[DFT-r2SCAN] rutile tin(IV) oxide, +1.6% biaxial strain in (001), no Poisson relaxation: computed band gap = 1.47 eV [measured: unstrained SnO2 (tetragonal, P42/mnm): band gap 3.6 eV]